Simulation summary

Task: estimate the PBE result for monoclinic Cd3ZnS2TeSe (Pm, No. 6) (1:1 superlattice).
Answer: average distance d_avg from Se to the 4 nearest atoms 2.654 angstrom and average distance d_avg from Te to the 4 nearest atoms 2.751 angstrom